rev-vdW-DF2 with HSE06 band edges gives Sc at the Hf position (Sc_Hf) in ZrHfO4 (space group P21) (chemically ordered alloy, elemental reservoirs (Δμ_i = 0 for all species)) (remark: not checked against measurements) a defect formation energy with E_F halfway between the VBM and CBM of 0.62 eV and a stable charge state q at midgap E_F of -1 e.
rev-vdW-DF2 with HSE06 band edges gives Ca at the Al position (Ca_Al) in Al8SbAs7 (space group F-43m) (ordered-alloy host, Wyckoff position 16e, coordinated by 4 As atoms (mean bond length 2.48 Å), elemental reservoirs) (remark: not checked against measurements) a defect formation energy with E_F halfway between the VBM and CBM of 0.35 eV and a stable charge state q at midgap E_F of -1 e.
rev-vdW-DF2 with HSE06 band edges predicts that Co on Mg's site in MgZn7Se8 (space group F-43m) (an ordered alloy, with the pure elements as reservoirs) (remark: not checked against measurements) has a defect formation energy with E_F halfway between the VBM and CBM of 2.65 eV and a stable charge state q at midgap E_F of 0.00 e.
HSE06 gives Pd at the Zn position (Pd_Zn) in ZnMgSe2 (space group P-4m2) (chemically ordered alloy, elemental reservoirs (Δμ_i = 0 for all species)) (remark: a hybrid suits this metal reservoir poorly; not checked against measurements) a defect formation energy with E_F halfway between the VBM and CBM of 2.33 eV, a stable charge state q at midgap E_F of 0.00 e, a defect formation energy of the +1 charge state for E_F at the valence band edge of 1.91 eV, a defect formation energy of the 0 charge state for E_F at the valence band edge of 2.33 eV, a defect formation energy of the -1 charge state for E_F at the valence band edge of 3.89 eV and a defect formation energy of the -2 charge state for E_F at the valence band edge of 6.78 eV.
HSE06 predicts that Na at the Al position (Na_Al) in AlGa7As8 (space group F-43m) (chemically ordered alloy, elemental reservoirs (Δμ_i = 0 for all species)) (remark: not checked against measurements) has a defect formation energy with E_F halfway between the VBM and CBM of 2.81 eV, a stable charge state q at midgap E_F of -2 e, a defect formation energy of the 0 charge state for E_F at the valence band edge of 3.28 eV, a defect formation energy of the -1 charge state for E_F at the valence band edge of 3.68 eV and a defect formation energy of the -2 charge state for E_F at the valence band edge of 4.29 eV.
rev-vdW-DF2 with HSE06 band edges gives Mn on Zn's site in zinc-blende ZnS (space group F-43m) (with the pure elements as reservoirs) (remark: not checked against measurements) a defect formation energy with E_F halfway between the VBM and CBM of 0.48 eV and a stable charge state q at midgap E_F of 0.00 e.
r2SCAN with HSE06 band edges predicts that Be at the Ba position (Be_Ba) in rhombohedral TiBaO3 (space group R3m) (Δμ_i = 0 for all elements, relative to the elemental phases) (remark: not checked against measurements) has a defect formation energy with E_F halfway between the VBM and CBM of 3.62 eV and a stable charge state q at midgap E_F of 0.00 e.
HSE06 predicts that Be at the Pb position (Be_Pb) in macedonite (TiPbO3) (Δμ_i = 0 for all elements, relative to the elemental phases) (remark: not checked against measurements) has a defect formation energy with E_F halfway between the VBM and CBM of -1.88 eV, a stable charge state q at midgap E_F of 0.00 e and a defect formation energy of the 0 charge state for E_F at the valence band edge of -1.88 eV.
r2SCAN with HSE06 band edges predicts that B on Se's site in Zn4SeS3 (space group P-43m) (an ordered alloy, with the pure elements as reservoirs) (remark: not checked against measurements) has a defect formation energy with E_F halfway between the VBM and CBM of 5.77 eV and a stable charge state q at midgap E_F of -1 e.
r2SCAN with HSE06 band edges predicts that Au at the In position (Au_In) in Al3InP4 (space group P-43m) (chemically ordered alloy, elemental reservoirs (Δμ_i = 0 for all species)) (remark: not checked against measurements) has a defect formation energy with E_F halfway between the VBM and CBM of 2.24 eV and a stable charge state q at midgap E_F of -1 e.
rev-vdW-DF2 with HSE06 band edges gives C at the Te position (C_Te) in Bi3SbTe6 (space group R-3m) (ordered alloy, host site 6c (3 × Bi, ⟨d⟩ = 3.07 Å), μ_i = μ_i(pure element)) (remark: a lower state may be missing; not checked against measurements) a defect formation energy with E_F halfway between the VBM and CBM of 4.57 eV and a stable charge state q at midgap E_F of -2 e.
r2SCAN with HSE06 band edges predicts that interstitial K in alpha-quartz GeO2 (space group P3121) (with the pure elements as reservoirs) (remark: a lower state may be missing; not checked against measurements) has a defect formation energy with E_F halfway between the VBM and CBM of -1.76 eV and a stable charge state q at midgap E_F of 1 e.